Calculated properties

Calculations on Hf₂Ho₂O₇ pyrochlore with r2SCAN meta-GGA yield a bulk modulus of 187 GPa.
Calculations on Ir₂Ru₃V in Cmcm, No. 63 with r2SCAN meta-GGA yield an E_form of -0.29 eV atom⁻¹.
With r2SCAN meta-GGA, we obtain for GaIr₄Fe₂Li in P4/mmm, No. 123 a highest magnetic moment on any atom of 3.45 μ_B, a saturation magnetization of 0.96 T, an abs((N_↑ − N_↓)/(N_↑ + N_↓)) at E_F of 48 % and an energy change from FM to the most stable non-FM ordering of 12 meV per magnetic atom.
Calculations on MoBe₄N₄ in P6₃mc, No. 186 with r2SCAN meta-GGA yield a magnetic moment of 0.00 μB/atom.
With HSE06 hybrid DFT, we obtain for Ga4SbAs2P in Pmn21 a calculated bandgap of 1.38 eV.
Calculations on Ti₈Hf₃GdO₂₃Cl in P1, No. 1 with r2SCAN meta-GGA yield a volume of 12.1 A^3/atom.
With r2SCAN meta-GGA, we obtain for PbInTa₂Hf₄B₈ in P3m1, No. 156 a volume of 13.1 A^3/atom.
With r2SCAN meta-GGA, we obtain for Rh₃S₈ in R3̄, No. 148 an E_form of -0.49 eV atom⁻¹.